Calculated properties

Task: estimate the DFT (r2SCAN) result for Cu on Ga's site next to Ga on As's site in zinc-blende GaAs in F-43m (charge -2, atom: Ga with 3 Ga at 2.40 Å and 1 Cu at 2.66 Å, part of the defect).
Answer: ground-state Bader charge of Ga 0.11 e and change in Ga Bader charge relative to the perfect crystal -0.56 e

Task: estimate the rev-vdW-DF2 result for the reaction Ru(CH2CHCHCH2)(PhEt)* + O* → Ru(CH2CHCHCH)(PhEt)* + OH* on Ru(0001) (PhEt: ethylbenzene) (remark: this method puts whole depositions too far uphill; a bond is so stretched that an adsorbate may be little more than its pieces).
Answer: reaction energy relative to isolated adsorbed species, without coadsorbate interactions 0.01 eV

Task: estimate the hybrid DFT (HSE06) result for h-BN (monolayer, free-standing), defect: CH2_N (remark: the same atoms are lower as another defect; such values missed their lab check).
Answer: (0/+) thermodynamic transition level above the valence band edge 2.58 eV, absolute (+1/0) transition level (vacuum level = 0) -3.99 eV, (−/0) thermodynamic transition level above the valence band edge 2.69 eV and absolute (0/-1) transition level (vacuum level = 0) -3.88 eV

Task: estimate the r²SCAN+rVV10 result for a polar o-phase (Pca21) HfO2 (101) film with 8 layers of metal ions and vacuum on both sides ([001] polar axis, added O coverage of 1 per 36 Å² on each face, bound as peroxide) (remark: not checked against measurements; includes the effect of the field from its faces' net charge; it may have no barrier to the lower form; only metastable).
Answer: E − E_min (E_min: lowest energy found for this film) 6 meV per cation

Q: What does ωB97M-V/SMD//B3LYP-D4 give for aqueous-phase rupture of the Ge–N linkage in GeF3-NH2, a molecular model of surface-oxidised germanium nitride, by HF together with H3O⁺ (1 M pre-complexed etchant, +3 explicit H2O, associative route) (remark: this method missed its lab check; the change with temperature is unreliable)?
A: The overall free-energy barrier ΔG‡ (80 °C, largest climb from the reactants or any earlier minimum) is 96.9 kJ mol⁻¹ and the log10 of the pseudo-first-order Eyring rate constant per bond in s⁻¹ at 80 °C and 1 mol/L preassociated etchant is -1.5.

Q: What does r²SCAN-D4/SMD//B3LYP-D4 give for the aqueous cleavage of the Nb-N bond of NbO(OH)2-NHNbO(OH)2 (a cluster model of the oxidised surface of a nitride of Nb) by H3PO4 (3 further explicit waters, etchant at 1 mol/L, a path on which the metal first binds the new group) (remark: this method missed its lab check; includes the metal's uptake of water; the metal may hold too few waters; forms with a further bridge, which can be much lower, were left out)?
A: The Gibbs free energy of the reactant complex relative to the separated reactants at 25 °C is -74.1 kJ mol⁻¹, the ΔG of TS1 for Nb-O bond formation at 25 °C with respect to the separate reactants is -62.7 kJ mol⁻¹, the Gibbs free energy of the first intermediate (bond intact, new non-water ligand on the metal) relative to the separated reactants at 25 °C is -71.2 kJ mol⁻¹, the TS2 free energy referenced to the free reactants (H-transfer step, T = 25 °C) is -61.8 kJ mol⁻¹, the Gibbs free energy of the second intermediate (bond intact, new non-water ligand on the metal) relative to the separated reactants at 25 °C is -106.3 kJ mol⁻¹ and the ΔG(TS3, Nb–N cleavage) vs. separated reactants at 25 °C is -75.8 kJ mol⁻¹.

Task: estimate the CCSD(T)//ωB97X-D3(BJ) result for the gas-phase ion-pair formation e⁻ + MnH(CO)4 → MnH(CO)3⁻ + CO⁺ + e⁻ (remark: not checked against measurements; some of this molecule's thresholds have a large triples correction).
Answer: thermochemical threshold at 0 K 14.16 eV

Task: estimate the DFT (r2SCAN) result for the recoil ejection of Mo from the surface of single-layer MoS2 nanosheet (Mo bonded to 6 S atoms of the slab and 1.56 Å lower than the highest atom, initial velocity along the outward normal, 1.40 nm² supercell, T = 0 K).
Answer: mean length of its Mo–S bonds with the surface prior to the kick 2.40 Å, QTAIM charge of the kicked Mo atom prior to the kick 1.13 e and mean Bader charge ⟨q_S⟩ of its bonding partners before the recoil -0.57 e

Task: estimate the LAK on r²SCAN geometries result for an In atom (neighbours O at 2.04, 2.13, 2.13, 2.17 and 2.17 Å; nearest metal Zn at 3.01 Å; 4.26 Å from the defect) at an O vacancy with one H 2.6 Å away (charge 0; as H on metal; the missing O was bonded to 1 Ga and 3 Zn; the metals nearest to the vacant site are Ga at 2.0 Å, Zn at 2.3 Å, Zn at 2.6 Å, Zn at 2.8 Å and Zn at 3.3 Å) in underdense amorphous InGaZnO4 of density 5.53 g/cm³ (remark: not checked against measurements; a learned potential made the glass; the structure isn't a minimum in HSE06; it may ionize in a larger cell; the isotropic part lacks core polarization; this form is never the stable one in HSE06).
Answer: ¹¹⁵In hyperfine tensor average (A_xx + A_yy + A_zz)/3 233 MHz, smallest-magnitude principal value of the ¹¹⁵In hyperfine tensor 230 MHz, ¹¹⁵In hyperfine interaction along the principal axis of second-strongest coupling 230 MHz and principal ¹¹⁵In hyperfine coupling constant of greatest magnitude 238 MHz

Task: estimate the RPBE result for Cl on Si's site near Si on Hf's site in orthorhombic HfSi2 (hafnium disilicide) in Cmcm (remark: not checked against measurements).
Answer: formation energy relative to that of off-center Cl on Hf's site -0.26 eV

Q: What does DFT (r2SCAN) give for a P_i center in cubic Al (aluminum) in Fm-3m (P2 partial pressure of 1 bar, provided no compound precipitates) (remark: not checked against measurements)?
A: The log10 of the equilibrium concentration of dissolved P in atoms per host atom at 100 °C is -26.9, the log10 of the equilibrium concentration of dissolved P in atoms per host atom at 400 °C is -16.6 and the log10 of the equilibrium concentration of dissolved P in atoms per host atom at 800 °C is -11.7.

Q: What does G0W0@ωB97X-D3(BJ)//ωB97X-D3(BJ) give for gaseous Sn(dmae)2 (name: bis(2-dimethylaminoethoxo)tin) (remark: not checked against measurements)?
A: The vertical ionization energy from occupied level 2 (counted from the HOMO, degenerate levels as one) is 8.7 eV, the vertical ionization energy from occupied level 3 (counted from the HOMO, degenerate levels as one) is 9.1 eV, the vertical ionization energy from occupied level 4 (counted from the HOMO, degenerate levels as one) is 9.5 eV, the vertical ionization energy from occupied level 5 (counted from the HOMO, degenerate levels as one) is 10.2 eV, the vertical ionization energy from occupied level 6 (counted from the HOMO, degenerate levels as one) is 11.0 eV and the vertical ionization energy from occupied level 7 (counted from the HOMO, degenerate levels as one) is 12.5 eV.

Q: What does rev-vdW-DF2 give for the band of the bend of OH bonded to Si (one mode per cell) at the reacting site before the step Hf-O-H* + InMe3 → Hf-O-InMe2* + CH4 (earlier: HfCl4 binds at O-H and loses Cl as HCl, then H2O replaces the grafted group's Cl with OH, releasing HCl (three times)) on SiO2(101) (α-cristobalite, 4.9 single silanols/nm²) (computational cell 1.6 nm² in area) (remark: not checked against measurements)?
A: The absolute IR intensity A per cell (E-field perpendicular to the surface) is 25 km/mol.

Q: What does r²SCAN+rVV10 give for zinc blende AlN with Mg on 12.5% of the cation sites and Hf on 12.5% of the cation sites (stress-free, one quasi-random Al36Mg6Hf6N48 cell) (remark: not checked against measurements)?
A: The ΔE vs. wurtzite (B4) is 37.5 meV per formula unit.

Task: estimate the DFT (r2SCAN) result for the (O_i–Al_Y) defect complex in cubic yttrium oxide in Ia-3 (q = +2, 6-fold coordinated Y site, host Y–O bond lengths 2.25–2.33 Å).
Answer: 3-atom average of the Y net atomic charge (Bader) at 3.8 Å from the defect center 2.21 e, Bader charge on a single Y atom at 3.9 Å from the defect centre 2.19 e, Bader charge on a single Y atom at 4.2 Å from the defect centre 2.21 e, Bader charge on a single O atom at 4.2 Å from the defect centre -1.46 e and Bader charge on a single O atom at 4.3 Å from the defect centre -1.46 e

Q: What does PBE0-D3(BJ)/SMD//B3LYP-D4 with no outer waters and a literature proton hydration energy give for the formation of [Sb(O2)(OH)5]²⁻(aq) and H⁺(aq) from [Sb(HO2)(OH)5]⁻(aq) (ligand, in any protonation state: peroxide) (remark: the same calculation in ωB97M-V/SMD missed its lab check; the method's mean absolute error on like measurements is 4.1 log units)?
A: The −log₁₀ K_a (T = 25 °C) is 20.1.